{"compound": "Na2Y2SnS6", "space_group": "No. 12", "method": "r²SCAN", "Vzz at the Sn nucleus [×10²¹ V/m²]": -6.37, "Sn quadrupolar asymmetry parameter ηQ": 0.10}
{"compound": "CaLa2Mn3O9", "space_group": "P-3c1", "method": "r2SCAN+U", "Vzz at the Ca nucleus [×10²¹ V/m²]": 2.69, "Ca quadrupolar asymmetry parameter ηQ": 0.00, "magnitude of e²qQ/h at the Ca site [MHz]": 2.65, "highest Ca NQR frequency [MHz]": 0.568, "Vzz at the La nucleus [×10²¹ V/m²]": 5.86, "La quadrupolar asymmetry parameter ηQ": 0.00}
{"compound": "Li4AgGaAl2", "space_group": "No. 115", "method": "r²SCAN", "Vzz at the Al nucleus [×10²¹ V/m²]": -0.14, "Al quadrupolar asymmetry parameter ηQ": 0.87, "magnitude of e²qQ/h at the Al site [MHz]": 0.484, "highest Al NQR frequency [MHz]": 0.131}
{"compound": "Y3Te2Se", "space_group": "I4/mmm", "method": "r2SCAN+rVV10", "Vzz at the Te nucleus [×10²¹ V/m²]": 6.90, "Te quadrupolar asymmetry parameter ηQ": 0.00, "Vzz at the Se nucleus [×10²¹ V/m²]": -8.09, "Se quadrupolar asymmetry parameter ηQ": 0.00}
{"compound": "Pb2PtBr8", "space_group": "No. 12", "method": "r2SCAN+rVV10", "Vzz at the Pb nucleus [×10²¹ V/m²]": 28.8, "Pb quadrupolar asymmetry parameter ηQ": 0.71}
{"compound": "K3Ce2ScSe6", "space_group": "No. 12", "method": "r2SCAN+rVV10", "Vzz at the Sc nucleus [×10²¹ V/m²]": 0.057, "Sc quadrupolar asymmetry parameter ηQ": 0.35, "magnitude of e²qQ/h at the Sc site [MHz]": 0.303, "highest Sc NQR frequency [MHz]": 0.064}
{"compound": "HfZr2P2", "space_group": "No. 127", "method": "r²SCAN", "Vzz at the Hf nucleus [×10²¹ V/m²]": -16.6, "Hf quadrupolar asymmetry parameter ηQ": 0.00, "magnitude of e²qQ/h at the Hf site [MHz]": 1350, "highest Hf NQR frequency [MHz]": 289, "Vzz at the Zr nucleus [×10²¹ V/m²]": 3.93, "Zr quadrupolar asymmetry parameter ηQ": 0.19}
{"compound": "C11H17NO6", "space_group": "No. 4", "method": "r2SCAN+rVV10", "Vzz at the N nucleus [×10²¹ V/m²]": -10.2, "N quadrupolar asymmetry parameter ηQ": 0.11, "magnitude of e²qQ/h at the N site [MHz]": 5.03, "highest N NQR frequency [MHz]": 3.91}
{"compound": "Zr4PdSn", "space_group": "No. 124", "method": "r²SCAN", "Vzz at the Zr nucleus [×10²¹ V/m²]": 4.84, "Zr quadrupolar asymmetry parameter ηQ": 0.18, "magnitude of e²qQ/h at the Zr site [MHz]": 20.6, "highest Zr NQR frequency [MHz]": 6.14, "Vzz at the Pd nucleus [×10²¹ V/m²]": -0.97, "Pd quadrupolar asymmetry parameter ηQ": 0.00}
{"compound": "MgPt3In2", "space_group": "No. 10", "method": "r²SCAN", "Vzz at the Mg nucleus [×10²¹ V/m²]": 0.46, "Mg quadrupolar asymmetry parameter ηQ": 0.63, "magnitude of e²qQ/h at the Mg site [MHz]": 2.20, "highest Mg NQR frequency [MHz]": 0.620}
{"compound": "Mg3IrAl3Ge2", "space_group": "No. 189", "method": "r²SCAN", "Vzz at the Mg nucleus [×10²¹ V/m²]": -1.07, "Mg quadrupolar asymmetry parameter ηQ": 0.14, "magnitude of e²qQ/h at the Mg site [MHz]": 5.17, "highest Mg NQR frequency [MHz]": 1.54, "Vzz at the Al nucleus [×10²¹ V/m²]": 1.64, "Al quadrupolar asymmetry parameter ηQ": 0.73}
{"compound": "K3CuF6", "space_group": "No. 14", "method": "r²SCAN", "Vzz at the Cu nucleus [×10²¹ V/m²]": 0.34, "Cu quadrupolar asymmetry parameter ηQ": 0.41, "magnitude of e²qQ/h at the Cu site [MHz]": 1.81, "highest Cu NQR frequency [MHz]": 0.928}
{"compound": "YAlS3", "space_group": "No. 40", "method": "r2SCAN+rVV10", "Vzz at the Y nucleus [×10²¹ V/m²]": 2.56, "Y quadrupolar asymmetry parameter ηQ": 0.43, "Vzz at the Al nucleus [×10²¹ V/m²]": 1.68, "Al quadrupolar asymmetry parameter ηQ": 0.36, "magnitude of e²qQ/h at the Al site [MHz]": 5.97, "highest Al NQR frequency [MHz]": 1.75}
{"compound": "Ti2TaNb", "space_group": "No. 63", "method": "r²SCAN", "Vzz at the Ti nucleus [×10²¹ V/m²]": -2.60, "Ti quadrupolar asymmetry parameter ηQ": 0.72, "magnitude of e²qQ/h at the Ti site [MHz]": 15.5, "highest Ti NQR frequency [MHz]": 3.14, "Vzz at the Ta nucleus [×10²¹ V/m²]": 1.55, "Ta quadrupolar asymmetry parameter ηQ": 0.23}
{"compound": "Li3TaO4", "space_group": "No. 139", "method": "r²SCAN", "Vzz at the Ta nucleus [×10²¹ V/m²]": -62.2, "Ta quadrupolar asymmetry parameter ηQ": 0.00, "magnitude of e²qQ/h at the Ta site [MHz]": 4768, "highest Ta NQR frequency [MHz]": 1022}
{"compound": "Y2Sc3Pt4", "space_group": "No. 14", "method": "r²SCAN", "Vzz at the Y nucleus [×10²¹ V/m²]": -2.10, "Y quadrupolar asymmetry parameter ηQ": 0.84}
{"compound": "Tb2AlGe3", "space_group": "No. 62", "method": "r²SCAN", "Vzz at the Al nucleus [×10²¹ V/m²]": 0.98, "Al quadrupolar asymmetry parameter ηQ": 0.06, "magnitude of e²qQ/h at the Al site [MHz]": 3.48, "highest Al NQR frequency [MHz]": 1.04}
{"compound": "Zn5Al", "space_group": "No. 12", "method": "r²SCAN", "Vzz at the Al nucleus [×10²¹ V/m²]": 0.48, "Al quadrupolar asymmetry parameter ηQ": 0.93, "magnitude of e²qQ/h at the Al site [MHz]": 1.69, "highest Al NQR frequency [MHz]": 0.453}
{"compound": "Ag8In2Ga", "space_group": "No. 12", "method": "r²SCAN", "Vzz at the In nucleus [×10²¹ V/m²]": -2.57, "In quadrupolar asymmetry parameter ηQ": 0.23, "magnitude of e²qQ/h at the In site [MHz]": 47.9, "highest In NQR frequency [MHz]": 7.95, "Vzz at the Ga nucleus [×10²¹ V/m²]": 0.75, "Ga quadrupolar asymmetry parameter ηQ": 0.26}
{"compound": "NaIF6", "space_group": "No. 148", "method": "r²SCAN", "Vzz at the Na nucleus [×10²¹ V/m²]": -0.30, "Na quadrupolar asymmetry parameter ηQ": 0.00, "magnitude of e²qQ/h at the Na site [MHz]": 0.762, "highest Na NQR frequency [MHz]": 0.381, "Vzz at the I nucleus [×10²¹ V/m²]": -0.73, "I quadrupolar asymmetry parameter ηQ": 0.00}
{"compound": "LaSiP3", "space_group": "P21/c", "method": "r²SCAN", "Vzz at the La nucleus [×10²¹ V/m²]": 12.1, "La quadrupolar asymmetry parameter ηQ": 0.76, "magnitude of e²qQ/h at the La site [MHz]": 60.1, "highest La NQR frequency [MHz]": 12.1, "Vzz at the Si nucleus [×10²¹ V/m²]": -2.53, "Si quadrupolar asymmetry parameter ηQ": 0.92}
{"compound": "SrCaFeSnO6", "space_group": "No. 216", "method": "r2SCAN+U", "Vzz at the Sr nucleus [×10²¹ V/m²]": 0.00, "Vzz at the Ca nucleus [×10²¹ V/m²]": 0.00, "Vzz at the Fe nucleus [×10²¹ V/m²]": 0.00, "Vzz at the Sn nucleus [×10²¹ V/m²]": 0.00, "Vzz at the O nucleus [×10²¹ V/m²]": 10.8, "O quadrupolar asymmetry parameter ηQ": 0.12}
{"compound": "LiAc2RuO6", "space_group": "C2/m", "method": "r²SCAN", "Vzz at the Li nucleus [×10²¹ V/m²]": 0.038, "Li quadrupolar asymmetry parameter ηQ": 0.55, "magnitude of e²qQ/h at the Li site [MHz]": 0.037, "highest Li NQR frequency [MHz]": 0.020, "Vzz at the Ac nucleus [×10²¹ V/m²]": -11.7, "Ac quadrupolar asymmetry parameter ηQ": 0.96}
{"compound": "Na3CeRh2Se6", "space_group": "C2/m", "method": "r²SCAN", "Vzz at the Rh nucleus [×10²¹ V/m²]": 0.46, "Rh quadrupolar asymmetry parameter ηQ": 0.92}
{"compound": "Ba8PdBi5", "space_group": "I-4", "method": "r2SCAN+rVV10", "Vzz at the Pd nucleus [×10²¹ V/m²]": -2.10, "Pd quadrupolar asymmetry parameter ηQ": 0.00, "magnitude of e²qQ/h at the Pd site [MHz]": 33.5, "highest Pd NQR frequency [MHz]": 10.1}
{"compound": "Y2Ni3AuSn4", "space_group": "No. 115", "method": "r²SCAN", "Vzz at the Y nucleus [×10²¹ V/m²]": 2.05, "Y quadrupolar asymmetry parameter ηQ": 0.41}
{"compound": "RbTl2InCl6", "space_group": "No. 148", "method": "r2SCAN+rVV10", "Vzz at the In nucleus [×10²¹ V/m²]": -0.198, "In quadrupolar asymmetry parameter ηQ": 0.00, "magnitude of e²qQ/h at the In site [MHz]": 3.70, "highest In NQR frequency [MHz]": 0.617, "Vzz at the Cl nucleus [×10²¹ V/m²]": 9.97, "Cl quadrupolar asymmetry parameter ηQ": 0.25}
{"compound": "Sr2CuGe2Si", "space_group": "No. 69", "method": "r²SCAN", "Vzz at the Cu nucleus [×10²¹ V/m²]": 5.09, "Cu quadrupolar asymmetry parameter ηQ": 0.24, "magnitude of e²qQ/h at the Cu site [MHz]": 27.1, "highest Cu NQR frequency [MHz]": 13.7, "Vzz at the Ge nucleus [×10²¹ V/m²]": 6.07, "Ge quadrupolar asymmetry parameter ηQ": 0.18}
{"compound": "Mg3AgZn2", "space_group": "No. 123", "method": "r²SCAN", "Vzz at the Ag nucleus [×10²¹ V/m²]": 0.31, "Ag quadrupolar asymmetry parameter ηQ": 0.00, "Vzz at the Zn nucleus [×10²¹ V/m²]": -0.49, "Zn quadrupolar asymmetry parameter ηQ": 0.00, "magnitude of e²qQ/h at the Zn site [MHz]": 1.46, "highest Zn NQR frequency [MHz]": 0.437}
{"compound": "Ba3Pt8Zn", "space_group": "No. 160", "method": "r²SCAN", "Vzz at the Zn nucleus [×10²¹ V/m²]": -3.69, "Zn quadrupolar asymmetry parameter ηQ": 0.00, "magnitude of e²qQ/h at the Zn site [MHz]": 10.9, "highest Zn NQR frequency [MHz]": 3.27}
{"compound": "Ta2Nb5Sn", "space_group": "No. 139", "method": "r²SCAN", "Vzz at the Ta nucleus [×10²¹ V/m²]": 17.4, "Ta quadrupolar asymmetry parameter ηQ": 0.00, "magnitude of e²qQ/h at the Ta site [MHz]": 1337, "highest Ta NQR frequency [MHz]": 286, "Vzz at the Sn nucleus [×10²¹ V/m²]": 3.26, "Sn quadrupolar asymmetry parameter ηQ": 0.00}
{"compound": "Y6In2CO", "space_group": "No. 225", "method": "r²SCAN", "Vzz at the Y nucleus [×10²¹ V/m²]": -12.5, "Y quadrupolar asymmetry parameter ηQ": 0.00, "Vzz at the In nucleus [×10²¹ V/m²]": 0.00, "Vzz at the C nucleus [×10²¹ V/m²]": 0.00, "Vzz at the O nucleus [×10²¹ V/m²]": 0.00}